r²SCAN with spin–orbit coupling gives trigonal YLaTeO6 in P-31c a valence-band spin splitting of 0.00 meV, a spin-splitting parameter α of the valence band of 0.00 eV Å, a spin-splitting energy ΔE (CB) of 0.00 meV and a conduction band spin splitting parameter αc of 0.00 eV Å. r²SCAN with spin–orbit coupling predicts that triclinic Y3K9Si12O32F2 in P-1 has a valence-band spin splitting of 0.00 meV, a spin-splitting parameter α of the valence band of 0.00 eV Å, a spin-splitting energy ΔE (CB) of 0.00 meV and a conduction band spin splitting parameter αc of 0.00 eV Å. r²SCAN with spin–orbit coupling gives SnIrS in P21/c a valence-band spin splitting of 0.00 meV, a spin-splitting parameter α of the valence band of 0.00 eV Å, a spin-splitting energy ΔE (CB) of 0.00 meV and a conduction band spin splitting parameter αc of 0.00 eV Å. r²SCAN with spin–orbit coupling gives monoclinic USr3N4 in P2/c a valence-band spin splitting of 0.00 meV, a spin-splitting parameter α of the valence band of 0.00 eV Å, a spin-splitting energy ΔE (CB) of 0.00 meV and a conduction band spin splitting parameter αc of 0.00 eV Å.